Within HSE, the Al_Hf-Sc_Hf complex in polar orthorhombic HfO2 in Pca2_1 (charge -1, spin 1/2, about C1 symmetry, nucleus: Sc with 7 O at 2.04 to 2.57 Å, part of the defect, 2.57 Å from the atom with the most spin) (remark: transition-metal guests' couplings missed their lab check; this charge is never the stable one; the electron may be partly the host's own) is found to have a principal ⁴⁵Sc hyperfine value (smallest in size) of -2.23 MHz, a principal ⁴⁵Sc hyperfine value (middle in size) of -5.96 MHz, a principal ⁴⁵Sc hyperfine value (largest in size) of -6.08 MHz and a core-polarization part of the isotropic ⁴⁵Sc hyperfine coupling of 0.31 MHz.